| Compound | Case | Method | Nearest-neighbour N_ads–Rh_surf distance [Å] | N–H bond length in the adsorbate [Å] |
|---|---|---|---|---|
| NH₃ adsorbed on the Rh(211) surface precovered with 5.6 × 10^14 Cl atoms/cm² | lateral cell area: 1.07 nm² | rev-vdW-DF2 | 2.13 | 1.03 |